{"formula": "a-InGaZnO₄ (cooling rate 3 K/ps)", "case": "In atom (bonded to 6 O; 3.85 Å from the defect) at interstitial H (charge +1; as a hydroxyl; nearest metals Zn at 2.6 Å, Ga at 2.6 Å, Zn at 2.7 Å, In at 2.8 Å and In at 3.2 Å)", "xc": "r²SCAN", "remark": "not checked against measurements; a learned potential made the glass; includes a lasting rearrangement of the glass; without the cell's charged background, about 0.2 eV higher per unit of positive charge; with the core hole its sign may differ", "initial-state In 1s core-level binding energy shift relative to the In average in the defect-free film [eV]": 0.00, "In 1s binding energy shift without final-state effects, relative to the same atom in the absence of the defect [eV]": 0.09}
{"formula": "a-InGaZnO (In:Ga:Zn = 2:1:2)", "case": "In atom (bonded to 6 O; to 5 O without the defect; 3.41 Å from the defect) at interstitial H (charge +1; as a hydroxyl; nearest metals Ga at 2.3 Å, Ga at 2.5 Å, Zn at 2.7 Å, Ga at 3.3 Å and In at 3.3 Å)", "xc": "r²SCAN", "remark": "not checked against measurements; a learned potential made the glass; includes a lasting rearrangement of the glass; without the cell's charged background, about 0.2 eV higher per unit of positive charge; with the core hole its sign may differ", "initial-state In 1s core-level binding energy shift relative to the In average in the defect-free film [eV]": 0.26, "In 1s binding energy shift without final-state effects, relative to the same atom in the absence of the defect [eV]": -0.04}
{"formula": "non-crystalline In-Ga oxide of metal composition In:Ga = 3:1", "case": "In atom (bonded to 5 O; to 6 O without the defect; 3.58 Å from the defect) at an O vacancy (charge +2; the missing O was bonded to 2 In and 1 Ga; nearest metals In at 2.4 Å, In at 2.5 Å, Ga at 3.0 Å, In at 3.2 Å and Ga at 3.4 Å)", "xc": "r²SCAN", "remark": "not checked against measurements; a learned potential made the glass; without the cell's charged background, about 0.2 eV higher per unit of positive charge; with the core hole its sign may differ", "initial-state In 1s core-level binding energy shift relative to the In average in the defect-free film [eV]": 0.23, "In 1s binding energy shift without final-state effects, relative to the same atom in the absence of the defect [eV]": 0.03}
{"formula": "a-InGaZnO (In:Ga:Zn = 10:1:1)", "case": "In atom (bonded to 6 O; 3.70 Å from the defect) at interstitial H (charge -1; as H on metal; nearest metals In at 1.8 Å, In at 2.1 Å, In at 2.8 Å, In at 2.8 Å and In at 2.8 Å)", "xc": "r²SCAN", "remark": "not checked against measurements; a learned potential made the glass; usually not the lowest form at this charge; without the cell's charged background, about 0.2 eV higher per unit of positive charge; with the core hole its sign may differ", "initial-state In 1s core-level binding energy shift relative to the In average in the defect-free film [eV]": -0.05, "In 1s binding energy shift without final-state effects, relative to the same atom in the absence of the defect [eV]": 0.02}
{"formula": "a-InGaZnO (In:Ga:Zn = 4:2:3)", "case": "In atom (bonded to 5 O; 3.73 Å from the defect) at an O vacancy holding one H (charge +1; as H on metal; the missing O was bonded to 1 In, 1 Ga and 2 Zn; nearest metals Zn at 1.8 Å, Zn at 2.1 Å, In at 2.5 Å, Ga at 2.9 Å and Zn at 3.4 Å)", "xc": "r²SCAN", "remark": "not checked against measurements; a learned potential made the glass; without the cell's charged background, about 0.2 eV higher per unit of positive charge; with the core hole its sign may differ", "initial-state In 1s core-level binding energy shift relative to the In average in the defect-free film [eV]": -0.10, "In 1s binding energy shift without final-state effects, relative to the same atom in the absence of the defect [eV]": -0.05}
{"formula": "a-In₂O₃", "case": "In atom (bonded to 5 O; 3.97 Å from the defect) at an O vacancy (charge 0; the missing O was bonded to 3 In; nearest metals In at 1.7 Å, In at 2.1 Å, In at 2.3 Å, In at 3.3 Å and In at 4.0 Å)", "xc": "r²SCAN", "remark": "not checked against measurements; a learned potential made the glass; the structure isn't a minimum in HSE06; it may ionize in a larger cell; with the core hole its sign may differ", "initial-state In 1s core-level binding energy shift relative to the In average in the defect-free film [eV]": -0.10, "In 1s binding energy shift without final-state effects, relative to the same atom in the absence of the defect [eV]": 0.14}
{"formula": "a-InGaZnO (In:Ga:Zn = 2:1:3)", "case": "In atom (bonded to 5 O and 1 H; to 6 O without the defect; 2.04 Å from the defect) at an O vacancy holding two H (charge 0; as two H on metals; the missing O was bonded to 1 In, 1 Ga and 2 Zn; nearest metals Ga at 1.9 Å, Zn at 2.1 Å, Zn at 2.1 Å, In at 2.4 Å and Zn at 3.3 Å)", "xc": "r²SCAN", "remark": "not checked against measurements; a learned potential made the glass; with the core hole its sign may differ", "initial-state In 1s core-level binding energy shift relative to the In average in the defect-free film [eV]": 0.50, "In 1s binding energy shift without final-state effects, relative to the same atom in the absence of the defect [eV]": 0.23}
{"formula": "a-InGaZnO (In:Ga:Zn = 3:1:1)", "case": "In atom (bonded to 5 O; 3.51 Å from the defect) at an O vacancy holding one H (charge +1; as H on metal; the missing O was bonded to 1 In and 3 Zn; nearest metals Zn at 2.0 Å, Zn at 2.1 Å, Zn at 2.4 Å, In at 2.5 Å and In at 3.0 Å)", "xc": "r²SCAN", "remark": "not checked against measurements; a learned potential made the glass; without the cell's charged background, about 0.2 eV higher per unit of positive charge; with the core hole its sign may differ", "initial-state In 1s core-level binding energy shift relative to the In average in the defect-free film [eV]": 0.08, "In 1s binding energy shift without final-state effects, relative to the same atom in the absence of the defect [eV]": -0.16}
{"formula": "non-crystalline In-Zn oxide of metal composition In:Zn = 1:5", "case": "In atom (bonded to 5 O; 3.55 Å from the defect) at interstitial H (charge -1; as H on metal; nearest metals Zn at 1.6 Å, Zn at 1.7 Å, Zn at 2.7 Å, Zn at 2.7 Å and Zn at 2.8 Å)", "xc": "r²SCAN", "remark": "not checked against measurements; a learned potential made the glass; usually not the lowest form at this charge; without the cell's charged background, about 0.2 eV higher per unit of positive charge; with the core hole its sign may differ", "initial-state In 1s core-level binding energy shift relative to the In average in the defect-free film [eV]": 0.13, "In 1s binding energy shift without final-state effects, relative to the same atom in the absence of the defect [eV]": -0.27}
{"formula": "a-InGaZnO (In:Ga:Zn = 1:2:1)", "case": "In atom (bonded to 5 O; 3.78 Å from the defect) at an O vacancy holding one H (charge +1; as H on metal; the missing O was bonded to 1 In and 2 Ga; nearest metals Ga at 1.8 Å, In at 1.9 Å, Ga at 2.2 Å, Ga at 3.6 Å and Ga at 3.7 Å)", "xc": "r²SCAN", "remark": "not checked against measurements; a learned potential made the glass; includes a lasting rearrangement of the glass; without the cell's charged background, about 0.2 eV higher per unit of positive charge; with the core hole its sign may differ", "initial-state In 1s core-level binding energy shift relative to the In average in the defect-free film [eV]": 0.11, "In 1s binding energy shift without final-state effects, relative to the same atom in the absence of the defect [eV]": -0.01}
{"formula": "non-crystalline In-Zn oxide of metal composition In:Zn = 2:1", "case": "In atom (bonded to 5 O; 2.73 Å from the defect) at interstitial H (charge +1; as a hydroxyl; nearest metals Zn at 2.4 Å, In at 2.7 Å, In at 2.7 Å, Zn at 2.8 Å and In at 2.9 Å)", "xc": "r²SCAN", "remark": "not checked against measurements; a learned potential made the glass; includes a lasting rearrangement of the glass; without the cell's charged background, about 0.2 eV higher per unit of positive charge; with the core hole its sign may differ", "initial-state In 1s core-level binding energy shift relative to the In average in the defect-free film [eV]": -0.09, "In 1s binding energy shift without final-state effects, relative to the same atom in the absence of the defect [eV]": 0.00}
{"formula": "amorphous In-Ga-Zn oxide (In:Ga:Zn = 4:1:1)", "case": "In atom (bonded to 6 O; to 5 O without the defect; 2.72 Å from the defect) at an O vacancy (charge +2; the missing O was bonded to 4 In; nearest metals In at 2.2 Å, In at 2.2 Å, In at 2.7 Å, In at 3.4 Å and In at 3.7 Å)", "xc": "r²SCAN", "remark": "not checked against measurements; a learned potential made the glass; includes a lasting rearrangement of the glass; without the cell's charged background, about 0.2 eV higher per unit of positive charge; with the core hole its sign may differ", "initial-state In 1s core-level binding energy shift relative to the In average in the defect-free film [eV]": 0.00, "In 1s binding energy shift without final-state effects, relative to the same atom in the absence of the defect [eV]": 0.03}
{"formula": "a-InGaZnO (In:Ga:Zn = 1:3:2)", "case": "In atom (with a share of the trapped electrons; neighbours O at 2.11, 2.19 and 2.33 Å; nearest metal Ga at 2.99 Å; 2.05 Å from the defect) at an O vacancy holding one H (charge -1; as H on metal; the missing O was bonded to 2 In and 1 Ga; nearest metals Ga at 1.8 Å, In at 1.8 Å, In at 2.0 Å, Ga at 3.2 Å and Ga at 3.2 Å)", "xc": "r²SCAN", "remark": "not checked against measurements; a learned potential made the glass; it may ionize in a larger cell; metals trap two of the electrons, and in HSE06 such forms are almost never as stable as charge +1; without the cell's charged background, about 0.2 eV higher per unit of positive charge; with the core hole its sign may differ", "initial-state In 1s core-level binding energy shift relative to the In average in the defect-free film [eV]": -0.26, "In 1s binding energy shift without final-state effects, relative to the same atom in the absence of the defect [eV]": -0.46}
{"formula": "non-crystalline In-Zn oxide of metal composition In:Zn = 1:2", "case": "In atom (neighbours O at 2.03, 2.08, 2.13 and 2.14 Å; nearest metal Zn at 2.94 Å; 2.15 Å from the defect) at an O vacancy (charge +2; the missing O was bonded to 4 In; nearest metals In at 2.1 Å, In at 2.2 Å, In at 2.4 Å, In at 2.8 Å and Zn at 3.0 Å)", "xc": "r²SCAN", "remark": "not checked against measurements; a learned potential made the glass; includes a lasting rearrangement of the glass; without the cell's charged background, about 0.2 eV higher per unit of positive charge; with the core hole its sign may differ", "initial-state In 1s core-level binding energy shift relative to the In average in the defect-free film [eV]": 0.63, "In 1s binding energy shift without final-state effects, relative to the same atom in the absence of the defect [eV]": 0.49}
{"formula": "a-InGaZnO (In:Ga:Zn = 2:3:1)", "case": "In atom (with a share of the trapped electrons; neighbours O at 2.12, 2.14, 2.17 and 2.22 Å; nearest metal Ga at 2.75 Å; 3.86 Å from the defect) at interstitial H (charge -1; as a hydroxyl; nearest metals Ga at 2.5 Å, Ga at 2.7 Å, In at 2.8 Å, In at 3.0 Å and Ga at 3.2 Å)", "xc": "r²SCAN", "remark": "not checked against measurements; a learned potential made the glass; it may ionize in a larger cell; metals trap two of the electrons, and in HSE06 such forms are almost never as stable as charge +1; without the cell's charged background, about 0.2 eV higher per unit of positive charge; with the core hole its sign may differ", "initial-state In 1s core-level binding energy shift relative to the In average in the defect-free film [eV]": 0.16, "In 1s binding energy shift without final-state effects, relative to the same atom in the absence of the defect [eV]": 0.00}
{"formula": "a-InGaZnO (In:Ga:Zn = 5:1:6)", "case": "In atom (neighbours O at 2.07, 2.08 and 2.10 Å; H at 1.71 Å; nearest metal In at 3.15 Å; 1.71 Å from the defect) at an O vacancy holding one H (charge +1; as H on metal; the missing O was bonded to 4 In; nearest metals In at 1.9 Å, In at 2.3 Å, In at 2.3 Å, In at 2.4 Å and In at 3.8 Å)", "xc": "r²SCAN", "remark": "not checked against measurements; a learned potential made the glass; without the cell's charged background, about 0.2 eV higher per unit of positive charge; with the core hole its sign may differ", "initial-state In 1s core-level binding energy shift relative to the In average in the defect-free film [eV]": 0.54, "In 1s binding energy shift without final-state effects, relative to the same atom in the absence of the defect [eV]": 0.52}